{"compound": "Ga6AsSb5", "space_group": "P3m1", "system": "neutral Sb vacancy (site 3 of 5), 36-atom cell", "method": "DFT (LDA)", "mean radial shift ⟨Δr⟩ of the defect's first neighbours (negative if inward) [Å]": -0.626, "maximum displacement of a host atom from its unrelaxed position [Å]": 0.978}
{"compound": "AuBe", "space_group": "P213", "system": "neutral B interstitial, 32-atom cell, Be-rich", "method": "PET-MAD-S 1.6 (machine-learned potential)", "formation energy [eV]": 1.96}
{"compound": "beta-MoSi2(0001) surface", "system": "8.8 Å thick", "method": "DFT-PBEsol", "workfunction [eV]": 4.27, "expt.": "MoSi2 (I4/mmm): work function 4.5 eV"}
{"compound": "CuO", "space_group": "P42/mmc", "system": "neutral Li(i) center, in the copper-rich limit, using a cell of 32 atoms", "method": "DFT-PBEsol", "formation energy [eV]": -0.61}
{"compound": "CsCl-type LiHg", "system": "Ag(Hg) center, on 1 of 16 sublattice sites", "method": "DFT-PBEsol", "remark": "doubtful", "substitution energy E_sub [eV]": 0.40}
{"compound": "ordered ZnSi0.5Ge0.5N2", "space_group": "Pc", "method": "PET-OMat-S (machine-learned potential)", "elastic Debye temperature θD [K]": 654.0}
{"compound": "PtPdGeSi(100) surface", "space_group": "Pmn21", "system": "7.2 Å thick", "method": "DFT (LDA)", "density of electronic states g(E) within roughly 0.2 eV on either side of the Fermi level [states/eV per atom]": 0.398}
{"compound": "MgSiN2", "space_group": "P3m1", "system": "(11-20) surface, 6.2 Å film", "method": "DFT-r2SCAN", "VBM depth below vacuum [eV]": 5.13}
{"compound": "CdSnSi2O7", "space_group": "C2", "system": "In(Si) center, on 1 of 6 sublattice sites", "method": "DFT-PBEsol", "cell length a [Å]": 6.798, "b-axis lattice constant [Å]": 8.660, "c-axis lattice parameter [Å]": 4.776, "⟨d⟩ from the doped site to its 4 NNs [Å]": 2.030, "relative change in volume per atom [%]": 3.775}
{"compound": "CsCl-type NiMn(110) surface", "system": "8.1 Å thick", "method": "vdW-DF2", "remark": "doubtful: it includes the strain energy of another functional's geometry", "specific surface energy [J/m²]": 1.53}
{"compound": "TaW", "space_group": "P2/m", "method": "rev-vdW-DF2", "density of electronic states g(E) within roughly 0.2 eV on either side of the Fermi level [states/eV per atom]": 0.751}
{"compound": "CaC2(001) surface", "space_group": "Cmcm", "system": "7.1 Å thick", "method": "DFT-PBE", "specific surface energy [J/m²]": 1.09}
{"compound": "NaCl-type NaH(110) surface", "system": "6.8 Å thick", "method": "PBE0@PBE", "calculated minimum direct band gap [eV]": 5.133}
{"compound": "Al3PAs2", "space_group": "I-4m2", "system": "neutral As(Al) center (next to 4 As), supercell size: 30 atoms", "method": "DFT-PBEsol", "calculated largest energy gap near the Fermi level [eV]": 0.824, "calculated energy gap between occupied and unoccupied states [eV]": 0.309}
{"compound": "2H-TaS2", "system": "two-dimensional crystal, layer number N = 1", "method": "r²SCAN+D3(BJ)", "mean NN distance [Å]": 2.469, "thickness t measured between outermost atomic centres [Å]": 3.103, "cell length a [Å]": 3.326}
{"compound": "antifluorite Be2B(110) surface", "space_group": "Fm-3m", "system": "9.7 Å thick", "method": "PBEsol+D3(BJ)", "calculated energy band gap [eV]": 0.00}
{"compound": "Ti3Cr2N5", "space_group": "C2/m", "method": "PET-OMat-S (machine-learned potential)", "volume [A^3/atom]": 9.3}
{"compound": "WMo3S8", "space_group": "P-6m2", "system": "neutral W-on-Mo antisite (site 1 of 2), 48-atom cell, from the pure elements", "method": "DFT-r2SCAN", "remark": "doubtful: it includes the strain energy of another functional's geometry", "formation energy [eV]": 0.20}
{"compound": "AlTaO4", "space_group": "C2/m", "system": "(100) surface, 5.8 Å film", "method": "HSE06@PBE", "calculated energy band gap [eV]": 6.31}
{"compound": "HfZrNbN3(11-20) surface", "space_group": "P3m1", "system": "6.4 Å thick", "method": "MACE-MPA-0 (machine-learned potential)", "specific surface energy [J/m²]": 2.18}
{"compound": "BiScO3", "space_group": "R3c", "method": "SevenNet-0 (machine-learned potential)", "formation energy [eV atom⁻¹]": -2.42}
{"compound": "LiTiO2", "system": "(001) film, about 8 Å thick, with Ni for the outermost Ti", "method": "DFT-PBEsol", "net magnetization [Bohr magnetons per atom]": 0.17}
{"compound": "MgZn2S2Se", "space_group": "P3m1", "system": "neutral Mg(i) center, +1.5% biaxial strain in the (0001) plane of the ordered structure, 24-atom supercell", "method": "AM05", "calculated largest energy gap near the Fermi level [eV]": 0.737, "calculated energy gap between occupied and unoccupied states [eV]": 0.189}
{"compound": "AlB5N6", "space_group": "R3", "system": "neutral V(N) center (site 1 of 4), 48-atom supercell, referenced to the pure elements", "method": "PET-OMat-S (machine-learned potential)", "formation energy [eV]": 5.41}